- tetragonal BPSe₄(100) surface in I4̄, 5.6 Å thin film: WC electron affinity χ 4.14 eV
- orthorhombic ordered CdS₀.₆Se₀.₄(010) surface in Imm2, 10.5 Å thin film: mTASK electron affinity χ 3.09 eV
- monoclinic ZnCaAs(010) surface in C2/m, 6.3 Å thin film: HSE12s electron affinity χ 3.10 eV
- monoclinic Cu₂Y₂O₅(010) surface in C2/m, 5.8 Å thin film: DFT-r2SCAN electron affinity χ 4.11 eV
- Na3Ca2TaO6 in Fddd, (001) surface, 4.9 Å film: optB88-vdW electron affinity χ 1.58 eV
- monoclinic VMgI₄ in P2/m, nanosheet, 1-layer: rVV10 electron affinity χ 3.53 eV
- orthorhombic ordered Mg₀.₅Cd₀.₅S(110) surface in Pmc2₁, 14.1 Å thin film: DFT-PBEsol electron affinity χ 4.07 eV
- orthorhombic CoBiO₃(001) surface in Pnma, 10.6 Å thin film: DFT-HSE06 electron affinity χ 3.44 eV
- ordered Cd₀.₅Hg₀.₅Te, film with its surfaces parallel to the (001) planes, roughly 12 angstroms thick, using the ordered phase's crystallographic axes: DFT-HSE06 electron affinity χ 3.60 eV
- HfZrO4 in Pc, (010) surface, 15.1 Å film: DFT-r2SCAN electron affinity χ 3.42 eV
- Al4AsSb3 in P3m1, (11-20) surface, 6.4 Å film: DFT-r2SCAN electron affinity χ 4.44 eV
- monoclinic TiNa₂O₃(001) surface in C2/c, 10.0 Å thin film: TASK electron affinity χ 0.53 eV
- rhombohedral Cd₃MgS₂Se₂(112̄0) surface in R3m, 10.5 Å thin film: HSE03 electron affinity χ 3.93 eV
- tetragonal GaAs(100) surface in P4₂/mnm, 10.4 Å thin film: DFT-r2SCAN electron affinity χ 3.99 eV; vs expt.: GaAs (F-43m): electron affinity = 4 eV (single crystal, (100) face, photoemission yield spectroscopy)
- monoclinic TiHf₃S₂Se₆ in C2, nanosheet, 1-layer: HSEsol electron affinity χ 5.20 eV
- Sc3InGaN5 in Imm2, (010) surface, 6.8 Å film: HISS electron affinity χ 2.23 eV